- CoYC (space group P4₂/mmc): r²SCAN principal component of the electric field gradient at the carbon site -2.65 ×10²¹ V/m², asymmetry parameter of the electric field gradient at C 0.04
- La₇GeN₅ (space group Cmcm): r²SCAN closest La–N contact distance 2.41 Å, closest La–Ge contact distance 3.01 Å